Task: estimate the HSE06 on r²SCAN geometries result for an O atom (bonded to 2 In, 1 Ga and 1 Zn at 1.87 to 2.46 Å) in InGaZnO4 in a low-density amorphous state at 4.75 g/cm³ (melt-quench model no. 3, without defects) (remark: such values missed their lab check; a learned potential made the glass).
Answer: ¹⁷O quadrupolar coupling constant C_Q 4.22 MHz